DFT results

Ba<sub>3</sub>Lu<sub>2</sub>O<sub>7</sub> (I4/mmm) was studied in DFT-r2SCAN, where its bulk modulus equals 102 GPa. Within DFT-r2SCAN, monoclinic AlNbO4 (C2/m) is found to have a bulk modulus of 193 GPa. Within DFT-r2SCAN, NaCl-type holmium monotelluride is found to have a bulk modulus of 71 GPa. Within r2SCAN+rVV10, Sr<sub>8</sub>As<sub>5</sub>Br (I-4) is found to have a bulk modulus of 38 GPa. CaZrV<sub>2</sub>O<sub>8</sub> (I-4m2) was studied in DFT-r2SCAN, where its bulk modulus equals 147 GPa. Bi7Zn16GaV8O48 (P1) was studied in DFT-r2SCAN, where its bulk modulus equals 78 GPa. Within DFT-r2SCAN, Nd<sub>3</sub>SbSe<sub>2</sub> (Immm) is found to have a bulk modulus of 70 GPa. Within DFT-r2SCAN, Ag2CdSiTe3Se (P1) is found to have a bulk modulus of 44 GPa. Pd<sub>4</sub>Cu<sub>5</sub> (Immm) was studied in DFT-r2SCAN, where its bulk modulus equals 173 GPa. Within DFT-r2SCAN, K2NiF4-type Sr<sub>2</sub>CrO<sub>4</sub> is found to have a bulk modulus of 143 GPa. LaMo6Se4S4 (P1) was studied in r2SCAN+rVV10, where its bulk modulus equals 86 GPa. Within DFT-r2SCAN, CaVF<sub>5</sub> (C2/c) is found to have a bulk modulus of 81 GPa. Mg<sub>6</sub>PdIn<sub>3</sub> (P4/mmm) was studied in r2SCAN+rVV10, where its bulk modulus equals 53 GPa. Within r2SCAN+U, BaNi<sub>2</sub>(AsO<sub>4</sub>)<sub>2</sub> (R-3) is found to have a bulk modulus of 70 GPa. lithium hexafluorogermanate (P4<sub>2</sub>/mnm) was studied in r2SCAN+rVV10, where its bulk modulus equals 63 GPa. BaScO<sub>3</sub> (Pm-3m) was studied in DFT-PBEsol, where its bulk modulus equals 127 GPa. Within DFT-r2SCAN, Pt3Ge (C2/m) is found to have a bulk modulus of 211 GPa. La3Pd7Ge4 (C2/m) was studied in DFT-r2SCAN, where its bulk modulus equals 108 GPa. Al2IrO6 (P42/mnm) was studied in DFT-r2SCAN, where its bulk modulus equals 244 GPa. Mg5Rh2 (P63/mmc) was studied in DFT-r2SCAN, where its bulk modulus equals 77 GPa. Within DFT-r2SCAN, LaAlSi<sub>2</sub> (P-3m1) is found to have a bulk modulus of 79 GPa. orthorhombic silicon diarsenide was studied in r2SCAN+rVV10, where its bulk modulus equals 26 GPa. Sr2CdWO6 (P21/c) was studied in r2SCAN+U, where its bulk modulus equals 136 GPa. 3C-silicon carbide was studied in r2SCAN+rVV10, where its bulk modulus equals 229 GPa. As measured, it has a bulk modulus of 224 GPa (β (cubic)). Within DFT-r2SCAN, TiNbSi (Fmmm) is found to have a bulk modulus of 175 GPa. Within DFT-r2SCAN, barium zincate (Cmcm) is found to have a bulk modulus of 101 GPa. In31TaS32 (Cm) was studied in DFT-r2SCAN, where its bulk modulus equals 29 GPa. Ni2TiO4 (Fd-3m) was studied in DFT-r2SCAN, where its bulk modulus equals 200 GPa. Within DFT-r2SCAN, Sc<sub>4</sub>Fe<sub>4</sub>Ge<sub>7</sub> (I4/mmm) is found to have a bulk modulus of 111 GPa. Within r2SCAN+U, Y<sub>2</sub>Mo<sub>4</sub>O<sub>15</sub> (P2<sub>1</sub>/c) is found to have a bulk modulus of 47 GPa. GdZnIn (P6<sub>3</sub>/mmc) was studied in DFT-r2SCAN, where its bulk modulus equals 68 GPa. Within r2SCAN+rVV10, ordered Hg<sub>0.8</sub>Cd<sub>0.2</sub>Te (I-4m2) is found to have a bulk modulus of 43 GPa.